crystal, space group, case, functional, result
Zr5RuSb3, P63/mcm, "Pb substituting for Sb, 1 in 12", r2SCAN, density of states within about 0.4 eV of the Fermi level 0.657 states/eV per atom
Ta3Pd, Pm-3n, -, HSE06, density of states within about 0.4 eV of the Fermi level 0.789 states/eV per atom
Ti3AuN, Cmcm, "phosphorus atom occupying a nitrogen lattice site (PN), 1 in 6", PBEsol, density of states within about 0.4 eV of the Fermi level 0.769 states/eV per atom
Nb2WAlC2, P6_3mc, "neutral tungsten-on-aluminum antisite defect (WAl), 48-atom cell", r2SCAN+SOC, density of states within about 0.4 eV of the Fermi level 0.386 states/eV per atom
Ti2Si3, P63/mmc, -, LDA, density of states within about 0.4 eV of the Fermi level 0.574 states/eV per atom
Y3AgGa12, P4/mmm, "neutral yttrium vacancy (VY) (site 2 of 2), 32-atom cell", PBEsol, density of states within about 0.4 eV of the Fermi level 0.380 states/eV per atom
CaScSn6, P4/mmm, "niobium atom occupying a scandium lattice site (NbSc), 1 in 4", r2SCAN, density of states within about 0.4 eV of the Fermi level 0.480 states/eV per atom
Ni3Al2, Fdd2, "palladium atom occupying a nickel lattice site (PdNi) (site 1 of 2), 1 in 18", LDA, density of states within about 0.4 eV of the Fermi level 0.605 states/eV per atom
TiPd5Sb, P4/mmm, "lead atom occupying an antimony lattice site (PbSb), 1 in 4", OFR2, density of states within about 0.4 eV of the Fermi level 0.562 states/eV per atom
LaNiO3, R-3c, "hafnium atom occupying a nickel lattice site (HfNi), 25% Hf", r2SCAN, density of states within about 0.4 eV of the Fermi level 0.087 states/eV per atom; spin polarisation near the Fermi level 89.44 %; net spin moment of the cell 4 μB; largest spin moment on one atom 1.421 μB
La2CuO4, Cmce, "Cl substituting for O (6-fold site), 1 in 16", r2SCAN, density of states within about 0.4 eV of the Fermi level 0.129 states/eV per atom
karelianite (vanadium trioxide), -, "magnesium atom occupying a vanadium lattice site (Mg_V), 25% Mg", r2SCAN+D3(BJ)-ATM, density of states within about 0.4 eV of the Fermi level 0.459 states/eV per atom; spin polarisation near the Fermi level 99.98 %; net spin moment of the cell 5 μB; largest spin moment on one atom 1.440 μB
CoPt2Ni, Pmm2, "neutral platinum vacancy (VPt) (next to 4 Co, 2 Ni and 6 Pt), 32-atom cell", PBEsol, density of states within about 0.4 eV of the Fermi level 1.294 states/eV per atom; spin polarisation near the Fermi level -46.00 %; net spin moment of the cell 25.86 μB; largest spin moment on one atom 1.970 μB
A15 triniobium germanide, -, -, SCAN+rVV10, density of states within about 0.4 eV of the Fermi level 1.041 states/eV per atom
Sn5Ge11, P1, -, HISS, density of states within about 0.4 eV of the Fermi level 0.036 states/eV per atom
Hf2V3Co, R-3m, -, LDA, density of states within about 0.4 eV of the Fermi level 1.088 states/eV per atom
Mg2Y3, P4/mmm, -, MS0, density of states within about 0.4 eV of the Fermi level 1.120 states/eV per atom
Nb4AuZnC2, P-6m2, "neutral carbon interstitial (C_i), 32-atom cell", rev-vdW-DF2, density of states within about 0.4 eV of the Fermi level 0.443 states/eV per atom
Ga2NAs, Pmc2_1, "neutral arsenic-on-gallium antisite defect (AsGa) (site 2 of 2), 32-atom cell", OFR2, density of states within about 0.4 eV of the Fermi level 0.038 states/eV per atom
Nb4WMo3, P4/mmm, "chromium atom occupying a molybdenum lattice site (CrMo) (site 1 of 2), 1 in 12", r2SCAN+rVV10, density of states within about 0.4 eV of the Fermi level 0.701 states/eV per atom
GeSi4C2, Cm, -, PBEsol, density of states within about 0.4 eV of the Fermi level 0.206 states/eV per atom
Ba2AuSb, P4/mmm, "strontium atom occupying a barium lattice site (SrBa), 25% Sr", HSE06, density of states within about 0.4 eV of the Fermi level 0.288 states/eV per atom
SrPd2InSi, P4/nmm, "Ca substituting for Sr, 25% Ca", LAK, density of states within about 0.4 eV of the Fermi level 0.496 states/eV per atom
Hf2TiVO8, Pmmm, "Sb substituting for Hf (site 1 of 2), 1 in 6", HSE06, density of states within about 0.4 eV of the Fermi level 0.000 states/eV per atom; net spin moment of the cell 4 μB; largest spin moment on one atom 1.517 μB
La3ScO, Pm-3m, "neutral lanthanum vacancy (VLa), 35-atom cell", r2SCAN, density of states within about 0.4 eV of the Fermi level 1.005 states/eV per atom
InCrO2, R-3m, -, r2SCAN, density of states within about 0.4 eV of the Fermi level 0.130 states/eV per atom; spin polarisation near the Fermi level 64.35 %; largest spin moment on one atom 2.875 μB
α-tungsten diphosphide, -, "bismuth atom occupying a tungsten lattice site (BiW), 1 in 12", MS1, density of states within about 0.4 eV of the Fermi level 0.338 states/eV per atom
TiPdTe4, P-3m1, "neutral tellurium-on-palladium antisite defect (TePd), 24-atom cell", HSE06, density of states within about 0.4 eV of the Fermi level 0.364 states/eV per atom
Ca4Y3ScTe8, R-3m, "zirconium atom occupying an yttrium lattice site (ZrY), 1 in 6", mBEEF, density of states within about 0.4 eV of the Fermi level 0.429 states/eV per atom
SrAu4CuGa2, R-3m, "Ag substituting for Cu, 1 in 4", r2SCAN, density of states within about 0.4 eV of the Fermi level 0.340 states/eV per atom
Mn2AuC, P6_3/mmc, "neutral gold vacancy (VAu), 32-atom cell", r2SCAN+rVV10, density of states within about 0.4 eV of the Fermi level 0.392 states/eV per atom; spin polarisation near the Fermi level -45.51 %; net spin moment of the cell 45.64 μB; largest spin moment on one atom 2.944 μB
TaW3S3Se5, Pm, "neutral S vacancy (site 1 of 3), 24-atom cell", r2SCAN+D3(BJ), density of states within about 0.4 eV of the Fermi level 0.179 states/eV per atom